Computed values

| formula | space group | system | method | density of states within about 0.4 eV of the Fermi level [states/eV per atom] |
|---|---|---|---|---|
| monoclinic Ti5C2N3 | C2/m, no. 12 | point defect P_{C}, 1 in 6 | GGA-PBEsol | 0.355 |